First-principles data

EAM (force field) predicts that the (110) surface of MoPt3 (Pmmm) (4.5 Å film) has a surface energy γ of 2.11 J m⁻².
DFT (r2SCAN) predicts that the (110) surface of TiRu2Ge (Fm-3m) (10.6 Å film) has a surface energy γ of 2.43 J m⁻².
hybrid DFT (HSE06) predicts that the (010) surface of Cu2AsSe2S (Cmc21) (7.3 Å film) (remark: doubtful: it includes the strain energy of another functional's geometry) has a surface energy γ of 0.08 J m⁻².
hybrid DFT (HSE06) predicts that the (11-20) surface plane of WC-type ZrSe (P-6m2, No. 187) (t_film = 15.9 Å) (remark: doubtful: it includes the strain energy of another functional's geometry) has a surface energy γ of 1.59 J m⁻².
SevenNet-l3i5 (machine-learned potential) predicts that the (010) surface plane of Rb2PdPtO4 (Amm2, No. 38) (t_film = 9.7 Å) has a surface energy γ of 0.16 J m⁻².
DFT (r2SCAN) predicts that the (110) surface plane of orthorhombic platinum silicide (Pnma, No. 62) (t_film = 9.1 Å) has a surface energy γ of 1.53 J m⁻².
hybrid DFT (HSE06) predicts that the (11-20) surface plane of VHfNbC3 (P3m1, No. 156) (t_film = 6.2 Å) (remark: doubtful: it includes the strain energy of another functional's geometry) has a surface energy γ of 3.30 J m⁻².
DFT (r2SCAN) predicts that the (101) surface plane of EuCo2P2 (I4/mmm, No. 139) (t_film = 10.6 Å) has a surface energy γ of 1.44 J m⁻².